First-principles data

Task: estimate the r2SCAN+rVV10//rev-vdW-DF2 result for the (101) surface plane of orthorhombic rhodium monosilicide [Pnma, No. 62] (outer planes as cut: Si/Rh2/Rh2/Si at depths of 0.0/0.2/1.9/2.2 Å, axes: 5.6 × 3.1 × 6.4 Å) (remark: not checked against measurements).
Answer: work function 4.53 eV

Task: estimate the HSE06 on r2SCAN geometries result for an O atom (bonded to 4 In at 2.17 to 2.35 Å) in a-InGaZnO (In:Ga:Zn = 4:2:3) (defect-free, melt-quenched sample 2) (remark: such values missed their lab check; a learned potential made the glass; the sign means little, as η is near 1).
Answer: quadrupole coupling C_Q of ¹⁷O -2.87 MHz

Q: What does r2SCAN-D4//PBE0-D3(BJ) give for the gas-phase reaction WOCl4(CO) → WOCl4 + CO (remark: this method missed its lab check)?
A: The bond dissociation enthalpy at 298 K is 27.6 kJ/mol.

Q: What does transition-state theory on r2SCAN+rVV10 give for tetrakis(dimethylamido)hafnium adsorbed on a full inhibitor layer of acetylacetone (enol) (bound by Hacac → C5H7O2* + ½ H2; 2.7 per nm²) on clean (0001) surface of cobalt (1.47 nm² surface unit cell) (remark: not checked against measurements; with estimated vibrations)?
A: The Arrhenius activation energy of molecular desorption (250 °C) is 0.64 eV, the log10 of the prefactor of molecular desorption in s⁻¹ (250 °C) is 19.1, the log10 of the rate constant of molecular desorption in s⁻¹ (150 °C) is 11.5 and the log10 of the rate constant of molecular desorption in s⁻¹ (250 °C) is 12.9.

Q: What does B2GP-PLYP-D3(BJ)//ωB97X-D3(BJ) give for the gas-phase dissociative electron attachment e⁻ + MoCl4(OMe) → MoCl3(OMe) + Cl⁻ (remark: not checked against measurements)?
A: The thermochemical threshold energy at 0 K is -0.98 eV.

Q: What does ωB97M-V/C-PCM//B3LYP-D4 give for the aqueous cleavage of the Si-Si bond of SiH2(OH)-SiH2BH3⁻ (a cluster model of boron-doped silicon) by water (3 further explicit waters, in pure water, direct path with no adduct) (remark: this method missed its lab check; the change with temperature is unreliable)?
A: The log10 of the Eyring rate per bond in s⁻¹ (80 °C, in pure water) is -15.9 and the log10 of the Eyring rate per bond in s⁻¹ (160 °C, in pure water) is -12.4.

Q: What does transition-state theory on r2SCAN+rVV10 give for the reaction PH2* → PH* + H* (decomposition of an adsorbed fragment; the group's H moves to a surface C atom that is bonded to its site) at two bonded surface atoms (Si-PH2 and bare C) on 4H-polytype SiC(11-20) otherwise covered by H (surface cell area 1.07 nm²) (remark: this method missed its lab check on barriers)?
A: The log10 of the rate constant of crossing the barrier in s⁻¹ (1100 °C) is 9.5, the log10 of the rate constant of crossing the barrier in s⁻¹ (1350 °C) is 10.0 and the log10 of the rate constant of crossing the barrier in s⁻¹ (1600 °C) is 10.4.

Task: estimate the optB88-vdW//rev-vdW-DF2 result for the reaction CF2C(O)CC(CF3)O* → CF3C(O)CC(CF)O* + F* on Cu(111) (remark: the same calculation in rev-vdW-DF2 missed its lab check).
Answer: activation barrier from the adsorbed reactant 0.75 eV

Task: estimate the CCSD(T)//PBE0-D3(BJ) result for the gas-phase reaction GeI4 → GeI3 + I.
Answer: bond dissociation enthalpy at 298 K 223.7 kJ/mol

Q: What does transition-state theory on r2SCAN+rVV10 give for the reaction O-H* + Ta(NMe2)5 → O-Ta(NMe2)4* + HNMe2 (Ta(NMe2)5 = pentakis(dimethylamido)tantalum) on OH-terminated amorphous Al2O3 (7.2 OH nm⁻²) (in-plane cell area 1.11 nm², pressure of the gas 10 Pa) (remark: this method missed its lab check on sticking probabilities; crowded by its periodic images; includes a rearrangement of the surface; one patch of a glass that a learned potential made; other bonds change too; the slab has a lower form)?
A: The log10 of the net rate per site in s⁻¹, ignoring competing reactions (150 °C) is 4.1, the log10 of the net rate per site in s⁻¹, ignoring competing reactions (250 °C) is 4.1, the log10 of the net rate per site in s⁻¹, ignoring competing reactions (350 °C) is 4.0 and the log10 of the net rate per site in s⁻¹, ignoring competing reactions (450 °C) is 4.0.

Task: estimate the rev-vdW-DF2 result for the CCHCCCH(C)O/Ru(10-15) adsorption system.
Answer: shortest bond from adsorbate C to surface Ru 1.97 Å, shortest bond from adsorbate O to surface Ru 2.09 Å, longest C-C bond length within the adsorbate 1.55 Å, longest C-H bond length within the adsorbate 1.13 Å and C-O bond length within the adsorbate 1.46 Å

Q: What does B2GP-PLYP-D3(BJ)//ωB97X-D3(BJ) give for the capture of a free electron by vapor-phase Rh(CO)(PF3) with dissociation to Rh(PF3)⁻ + CO (remark: not checked against measurements)?
A: The thermochemical threshold energy at 0 K is -0.10 eV.